* tetragonal Sc6In2BN (P4/mmm): SevenNet-0 (machine-learned potential) C44 13.37 GPa, VRH Poisson's ratio 0.357, aggregate compressional wave velocity VP 5.061 km/s, isotropic aggregate VS 2.387 km/s, ΘD (elastic) 298.8 K
* tetragonal Ag3BiSe4 (I-42m): PET-OMat-S (machine-learned potential) C44 13.83 GPa, VRH Poisson's ratio 0.403, aggregate compressional wave velocity VP 3.055 km/s, isotropic aggregate VS 1.234 km/s, ΘD (elastic) 135.2 K